Computed values

monoclinic hafnia, vacant O site paired with a Lu substitutional on Hf
functional: HSE06 hybrid DFT
pair binding energy for (Lu_Hf-Va_O)• formed from Lu_Hf′ + Va_O•• (positive = bound): 0.77 eV
pair binding energy for (Lu_Hf-Va_O)× formed from Lu_Hf′ + Va_O• (positive = bound): 0.50 eV
pair binding energy for (Lu_Hf-Va_O)′ formed from Lu_Hf′ + Va_O× (positive = bound): 0.00 eV
pair binding energy for (Lu_Hf-Va_O)′′ formed from Lu_Hf′ + Va_O′ (positive = bound): -0.27 eV

corundum (aluminum oxide), vacant Al site paired with a Ca substitutional on Al
functional: PBE0
remark: Ca_Al–v_Al(-1) can rearrange into a lower defect; Ca_Al–v_Al can rearrange into a lower defect; v_Al can rearrange into a lower defect
pair binding energy for (Ca_Al-Va_Al)′ formed from Ca_Al′ + Va_Al× (positive = bound): 1.00 eV

4H-silicon carbide, Ti substitutional on Si paired with a Ga substitutional on Si
functional: r2SCAN meta-GGA
pair binding energy for (Ga_Si-Ti_Si)× formed from Ga_Si× + Ti_Si× (positive = bound): 0.02 eV
pair binding energy for (Ga_Si-Ti_Si)′ formed from Ga_Si′ + Ti_Si× (positive = bound): 0.06 eV

m-zirconium dioxide, vacant O site paired with a C substitutional on O
functional: PBE0
remark: C_O–v_O(+6) may not be converged; the host may rearrange around C_O(+4)
pair binding energy for (C_O-Va_O)•••••• formed from C_O•••• + Va_O•• (positive = bound): -0.10 eV

zinc oxide, Na substitutional on Zn paired with an Al substitutional on Zn
functional: r2SCAN meta-GGA
remark: a level of Na_Zn may be missing
pair binding energy for (Al_Zn-Na_Zn)× formed from Al_Zn• + Na_Zn′ (positive = bound): 0.58 eV

aluminum nitride, Ca substitutional on Al paired with a Be substitutional on Al
functional: r2SCAN meta-GGA
remark: the host may rearrange around Be_Al–Ca_Al(+1)
pair binding energy for (Be_Al-Ca_Al)• formed from Be_Al× + Ca_Al• (positive = bound): 0.43 eV

sinoite (disilicon dinitride oxide), H interstitial paired with a C substitutional on N
functional: HSE06 hybrid DFT
pair binding energy for Fermi energy at the valence band edge (positive = bound): -0.01 eV
pair binding energy for Fermi energy at mid-gap (positive = bound): 2.80 eV
pair binding energy for neutral pair from neutral constituents (positive = bound): 4.53 eV

gallium nitride, vacant Ga site paired with a C substitutional on N
functional: HSE06 hybrid DFT
remark: C_N–v_Ga(+2) can rearrange into a lower defect; C_N–v_Ga can rearrange into a lower defect
pair binding energy for Fermi energy at mid-gap (positive = bound): 1.96 eV